First-principles data

| Compound | System | Theory | Remark | E_removal (easiest site found, any ligands from the surface) [eV] |
|---|---|---|---|---|
| chlorine-modified amorphous InGaZnO4 (bare starting surface, 7.7 substitutions/nm², each replacing one O with 2 Cl) | removal of one surface atom as GaCl3(g), 1.16 nm² cell | HSE06//r2SCAN+rVV10 | not checked against measurements; a rebuilt layer, which a real surface needn't reach; an upper bound; one patch of a glass that a learned potential made | 1.00 |
| bare GaAs(110) following chlorine adsorption, 4.4 × 10¹⁴ cm⁻² Cl added | removal of one surface atom as AsCl3(g), 1.35 nm² cell | HSE06//r2SCAN+rVV10 | not checked against measurements; a rebuilt layer, which a real surface needn't reach; an upper bound | 5.20 |
| S-adsorbed Mo(110) (θ = 7.2 S/nm², initially adsorbate-free surface) | removal of one surface atom as Mo(g), 0.84 nm² cell | rev-vdW-DF2//r2SCAN+rVV10 | not checked against measurements; an upper bound | 7.81 |
| initially bare anatase TiO2(101) surface at an adsorbed HCl coverage of 5.2 nm⁻² | removal of one surface atom as H2O(g), 1.16 nm² cell | HSE06//r2SCAN+rVV10 | not checked against measurements; an upper bound | 1.36 |
| Si0.5Ge0.5(100)-(2×1), with one H on each dimer atom, after adsorbing 3.3 HF per nm² | removal of one surface atom as GeH2(g), 1.23 nm² cell | rev-vdW-DF2//r2SCAN+rVV10 | not checked against measurements; a rebuilt layer, which a real surface needn't reach; an upper bound; one random arrangement of the alloy | 2.67 |
| bare TiN(100) following oxygen adsorption, 16.8 × 10¹⁴ cm⁻² O added | removal of one surface atom as NO(g), 0.71 nm² cell | rev-vdW-DF2//r2SCAN+rVV10 | not checked against measurements; a rebuilt layer, which a real surface needn't reach; an upper bound; the slab may be too thin | 5.47 |
| initially unpassivated, dimerized germanium (100) in the buckled p(2×2) structure, after adsorbing 3.1 chlorine atoms per nm² | removal of one surface atom as GeCl2(g), 1.28 nm² cell | r2SCAN+rVV10 | not checked against measurements; an upper bound | 3.68 |
| Si(111), with one H on each top Si atom, after replacing 2.6 H per nm² by Br | removal of one surface atom as SiBr(g), 1.15 nm² cell | rev-vdW-DF2//r2SCAN+rVV10 | not checked against measurements; an upper bound | 5.84 |
| fluorinated α-Al2O3(0001), with 15.3 bridging F per nm², after adsorbing 2.9 HF per nm² | removal of one surface atom as AlF3(g), 1.37 nm² cell | r2SCAN+rVV10 | not checked against measurements; a rebuilt layer, which a real surface needn't reach; an upper bound | 3.69 |
| Br-adsorbed Cu(110) (θ = 8.4 Br/nm², initially adsorbate-free surface) | removal of one surface atom as CuBr(g), 0.72 nm² cell | RPBE//r2SCAN+rVV10 | not checked against measurements; an upper bound | 1.52 |
| Cl-adsorbed Al(111) (θ = 10.9 Cl/nm², initially adsorbate-free surface) | removal of one surface atom as AlCl3(g), 0.83 nm² cell | RPBE//r2SCAN+rVV10 | not checked against measurements; a rebuilt layer, which a real surface needn't reach; an upper bound | 0.17 |
| initially bare AlN(10-10) after substitution of 4.3 N per nm², each by 3 Cl | removal of one surface atom as AlCl3(g), 0.93 nm² cell | rev-vdW-DF2//r2SCAN+rVV10 | not checked against measurements; a rebuilt layer, which a real surface needn't reach; an upper bound | 1.48 |
| Cl-adsorbed Pt(110) (θ = 4.6 Cl/nm², initially adsorbate-free surface) | removal of one surface atom as PtCl4(g), 0.87 nm² cell | RPBE//r2SCAN+rVV10 | not checked against measurements; an upper bound; its electronic state is in doubt; r2SCAN+rVV10's magnetism here may be an artefact | 5.88 |
| bare InP(110) following chlorine adsorption, 12.2 × 10¹⁴ cm⁻² Cl added | removal of one surface atom as PCl3(g), 1.47 nm² cell | HSE06//r2SCAN+rVV10 | not checked against measurements; a rebuilt layer, which a real surface needn't reach; an upper bound | 1.39 |
| Cl-adsorbed Pd(110) (θ = 14.0 Cl/nm², initially adsorbate-free surface) | removal of one surface atom as Pd(g), 0.86 nm² cell | r2SCAN+rVV10 | not checked against measurements; a rebuilt layer, which a real surface needn't reach; an upper bound; its electronic state is in doubt; r2SCAN+rVV10's magnetism here may be an artefact | 4.91 |
| 4H-SiC(0001), with one H on each top Si atom, after adsorbing 6.1 H per nm² | removal of one surface atom as CH4(g), 0.98 nm² cell | HSE06//r2SCAN+rVV10 | not checked against measurements; a rebuilt layer, which a real surface needn't reach; an upper bound; on the hexagonally stacked one of this polytype's two terraces | 2.84 |
| initially bare CoSi2(111), ending in a Si-Co-Si trilayer, after adsorbing 12.8 H per nm² | removal of one surface atom as SiH4(g), 1.10 nm² cell | rev-vdW-DF2//r2SCAN+rVV10 | not checked against measurements; an upper bound | 2.35 |
| originally adsorbate-free β-Si3N4(10-10) following uptake of 6.0 Cl atoms nm⁻² | removal of one surface atom as SiCl4(g), 1.32 nm² cell | HSE06//r2SCAN+rVV10 | not checked against measurements; a rebuilt layer, which a real surface needn't reach; an upper bound | 5.50 |
| fluorinated wurtzite ZnO(0001), with 5.6 bridging F per nm², after replacing 2.8 O per nm² by 2 F each | removal of one surface atom as ZnF2(g), 1.08 nm² cell | RPBE//r2SCAN+rVV10 | not checked against measurements; a rebuilt layer, which a real surface needn't reach; an upper bound; the polar slab has an unscreened field | 2.06 |
| siloxane-bridged (0001) surface of α-quartz SiO2, initially bare, after substitution of 2 F for each of 7.0 O atoms per nm² | removal of one surface atom as SiF4(g), 1.44 nm² cell | HSE06//r2SCAN+rVV10 | not checked against measurements; a rebuilt layer, which a real surface needn't reach; an upper bound | 1.17 |
| initially clean amorphous HfO2 after adsorption of 5.0 HCl/nm² | removal of one surface atom as HfCl4(g), 1.20 nm² cell | r2SCAN+rVV10 | not checked against measurements; a rebuilt layer, which a real surface needn't reach; an upper bound; one patch of a glass that a learned potential made | 4.88 |
| initially bare monoclinic ZrO2(-111), after adsorbing 5.3 HF per nm² | removal of one surface atom as H2O(g), 1.33 nm² cell | rev-vdW-DF2//r2SCAN+rVV10 | not checked against measurements; a rebuilt layer, which a real surface needn't reach; an upper bound | 1.16 |
| rearranged, initially bare β-Ga2O3(010) with 2.9 O/nm² each replaced by 2 Cl | removal of one surface atom as GaCl3(g), 1.37 nm² cell | HSE06//r2SCAN+rVV10 | not checked against measurements; a rebuilt layer, which a real surface needn't reach; an upper bound | 2.81 |
| Cl adsorbed on clean cubic TaN(100), coverage 7.8 nm⁻² | removal of one surface atom as TaCl5(g), 0.77 nm² cell | RPBE//r2SCAN+rVV10 | not checked against measurements; an upper bound; r2SCAN+rVV10's magnetism here may be an artefact; the starting surface has a lower form | 2.02 |